DFT results

Formula & System & Functional & Remark & ΔE‡ from the separately adsorbed reactants [eV] \\
\hline
reaction Rh(acac)(cod)* + O* → Rh(acac)* + cyclo[CH(O)CH2CH2CHCHCH2CH2CH]* on Rh(211) precovered with 7.9 O per nm² & 1.78 nm² cell, acac: acetylacetonate, cod: 1,5-cyclooctadiene & rev-vdW-DF2 & this method missed its lab check on clean surfaces' barriers; the surface itself rearranges; the layer rearranges into a higher form than its reference, and a lower one may exist; the barrier may be too high, as the path starts above the reactants' lowest state; the barrier may be too low, as DFT didn't follow the whole path; a lower path may have been missed; DFT didn't follow the whole path & 3.29 \\
reaction Ir(CH2CHCHCH2)(Cp)* + O* → Ir(cyclo[CCHCHCHCH])(CH2CHCHCH2)* + OH* on Ir(111) precovered with 7.4 O per nm² & 1.61 nm² cell & optB88-vdW//rev-vdW-DF2 & the same calculation in rev-vdW-DF2 missed its lab check on clean surfaces' barriers & 0.74 \\
the reaction Hf(NH)Cl* + H* → Hf(NH)* + HCl* on Hf/N-terminated HfN(100) & - & r2SCAN+rVV10//rev-vdW-DF2 & the same calculation in rev-vdW-DF2 missed its lab check; freeing the products takes more than this barrier; the path's real top is probably higher; only an estimate, as no saddle converged; a reactant or product has no intact minimum & 3.28 \\
step Ru(CO)₅* + O* → Ru(CO)₄* + CO₂* on Ru(0001) with a preadsorbed O coverage of 5.0 nm⁻² & 1.59 nm² cell & optB88-vdW//rev-vdW-DF2 & the same calculation in rev-vdW-DF2 missed its lab check on clean surfaces' barriers; a ligand is bound by another atom than usual; an adsorbed state may be short-lived; the barrier may be far too high, as the path may not begin at the reactant's lowest pose & 2.20 \\
conversion of adsorbed MoO₂Br₂ and adsorbed SiCl₃ into adsorbed MoO₂Br and adsorbed SiBrCl₃ on Si-terminated Mo₅Si₃(110) & - & optB88-vdW//rev-vdW-DF2 & the same calculation in rev-vdW-DF2 missed its lab check; only an estimate, as no saddle converged & 1.37 \\